| compound | space group | system | theory | remark | result |
|---|---|---|---|---|---|
| GeGaAsTe | P3m1, No. 156 | - | TM | doubtful: it includes the strain energy of another functional's geometry | formation energy -0.13 eV per atom |
| WTaCu2 | P-6m2, No. 187 | - | r2SCAN meta-GGA | - | formation energy 0.39 eV per atom |
| In7P6Sb | R3m, No. 160 | - | HSE06 hybrid DFT | - | formation energy -0.29 eV per atom |
| Sc5YN6 | P2/m, No. 10 | - | PET-OMAD-S (machine-learned potential) | - | shear modulus (Hill average) 152.2 GPa; Young's modulus (Hill average) 361.8 GPa; Poisson's ratio (Hill average) 0.188; longitudinal speed of sound in a polycrystal 9.170 km/s; transverse speed of sound in a polycrystal 5.682 km/s; elastic Debye temperature 822.3 K |
| TaMo2WN2 | P4mm, No. 99 | - | PBEsol+DMFT | - | largest lasting moment of a d shell in the paramagnet 0.098 μB; largest instantaneous moment of a d shell 1.711 μB; mass enhancement of the quasiparticles 1.049 |
| LiCuInAlTe3S | P1, No. 1 | - | PET-OMAD-S+D3(BJ) (machine-learned potential) | - | transverse speed of sound in a polycrystal 1.821 km/s; elastic Debye temperature 206.5 K |
| ordered AlP0.125As0.875 | R3m, No. 160 | - | DFT (PBEsol) | - | hole mass (harmonic mean over directions) 0.261 m_e; shear modulus (Hill average) 40.27 GPa; Young's modulus (Hill average) 102.2 GPa; elastic constant C11 135.4 GPa; elastic constant C12 47.35 GPa |
| Ca4OS3 | Pmn21, No. 31 | - | BLYP | - | calculated band gap 3.03 eV |
| Mg2SiO4 | P-3m1, No. 164 | uniaxial [11-20] strain of +1.2% | vdW-DF2 | - | energy relative to the unstrained cell 0.512 meV/atom; uniaxial stress, positive in tension 1.384 GPa |
| Mg3Ru2Ag | P4/mmm, No. 123 | - | DFT (PBEsol) | - | density of states within about 0.2 eV of the Fermi level 0.853 states/eV per atom; spin polarisation near the Fermi level -13.92 %; shear modulus (Hill average) 40.87 GPa; Young's modulus (Hill average) 106.7 GPa; elastic constant C11 105.9 GPa; elastic constant C12 82.30 GPa |
| BaPtZnIn | R3m, No. 160 | - | HSE06 hybrid DFT | - | volume 26.9 Å³ per atom |
| CaLa2Ir | R3m, No. 160 | - | optB88-vdW | without LO-TO splitting | highest zone-center phonon 141 cm⁻¹ |
| Al2Si2S3O3 | P1, No. 1 | - | HSE06+BSE | - | refractive index at 589 nm with excitons 2.425 |
| GeSi5 | I-4m2, No. 119 | - | SCAN0 | - | calculated band gap 1.87 eV |
| ordered Sn0.5Ge0.25Si0.25 | P-6m2, No. 187 | - | r2SCAN meta-GGA | - | lattice constant a 4.281 Å; lattice constant c 14.09 Å; density 5.022 g/cm³; mean distance to the nearest neighbour 2.567 Å |
| V6PdSi | Pm-3, No. 200 | - | DFT-LDA | - | bulk modulus 226 GPa |
| PdSO4 | C2/c, No. 15 | - | DFT (PBEsol) | - | formation energy -1.03 eV per atom |
| CdIn2PbO6 | R3, No. 146 | - | DFT (PBEsol) | without LO-TO splitting | highest zone-center phonon 573 cm⁻¹ |
| BaV2PdO8 | P-3, No. 147 | under biaxial strain of -2% in the (11-20) plane | PBEsol+DMFT | - | calculated band gap 2.46 eV |
| MgGe2Zn2O5 | R3m, No. 160 | - | HSE06 hybrid DFT | - | calculated band gap 1.22 eV |
| ordered KBeP0.5As0.5 | P-6m2, No. 187 | - | N12 | doubtful | mean electronic relative permittivity 6.618; long-wavelength refractive index (mean over directions) 2.573 |
| BaSrGa2Sn2 | P4mm | on the lattice of BaSrGa2Al2 | HSE06 hybrid DFT | - | density of states within about 0.2 eV of the Fermi level 0.577 states/eV per atom |
| GaAl3P3N | Pmm2 | - | DFT (PBEsol) | doubtful | static dielectric constant 12.9 |
| ordered Cd0.2Zn0.8Se0.2Te0.8 | Imm2, No. 44 | - | vdW-DF3-opt2 | - | hole mass (harmonic mean over directions) 0.170 m_e |